{"compound": "monoclinic ZrO2", "space_group": "P21/c", "system": "Ge on Zr's site next to Ge on Zr's site, charge -1, spin 1/2, about C1 symmetry, nucleus: Zr with 7 O at 2.05 to 2.27 Å, 3.64 Å from the atom with the most spin", "method": "DFT-HSE06", "remark": "this charge is never the stable one; the isotropic part lacks core polarization", "b(⁹¹Zr) (axial hf coupling, A∥ = a + 2b) [MHz]": -1.21}
{"compound": "ordered Hf0.5Zr0.5O2", "space_group": "Pc", "system": "complex of substitutional W on the Hf site and substitutional Y on the Hf site, polar orthorhombic phase, Hf and Zr in alternate (001) planes, charge 0, spin 1/2, about C1 symmetry, nucleus: Zr with 7 O at 2.02 to 2.27 Å, 3.41 Å from the atom with the most spin", "method": "DD-PBE0 on HSE06 geometries", "remark": "hardly checked against measurements for such a metal; the isotropic part lacks core polarization", "b(⁹¹Zr) (axial hf coupling, A∥ = a + 2b) [MHz]": -0.76}